Calculated properties

When a CuInP2S6-type monolayer of CuInP2S6 at the transition state of uniform polarization reversal (the polar form is taken with its dipole pointing up, doped by two symmetric gates, carriers at 300 K, atoms held fixed) is calculated with LDA (remark: not checked against measurements), the electronic free energy relative to its polar form with 10×10¹³ holes per cm² is 38.52 meV per 10-atom cell, the electronic free energy relative to its polar form with 3×10¹³ holes per cm² is 157.02 meV per 10-atom cell, the electronic free energy relative to its polar form with 1×10¹³ holes per cm² is 195.11 meV per 10-atom cell, the electronic free energy relative to its polar form with no carriers is 214.53 meV per 10-atom cell, the electronic free energy relative to its polar form with 1×10¹³ electrons per cm² is 211.27 meV per 10-atom cell and the electronic free energy relative to its polar form with 3×10¹³ electrons per cm² is 202.02 meV per 10-atom cell.